low-density non-crystalline InGaZnO4 (mass density 5.24 g/cm³), Zn atom (bonded to 4 O at 1.90 to 2.21 Å), quenched structure 1, no defects
functional: r2SCAN meta-GGA
remark: such values missed their lab check; a learned potential made the glass; the sign means little, as η is near 1
quadrupole coupling C_Q of ⁶⁷Zn: 25.8 MHz
field-gradient asymmetry η: 0.90